Calculated properties

* rubidium graphite (P6/mmm, hexagonal): PBE K0 96 GPa
* Ge2BiSbTe5(010) surface (Cm, monoclinic), slab thickness = 6.1 Å: LDA electron affinity χ 4.0 eV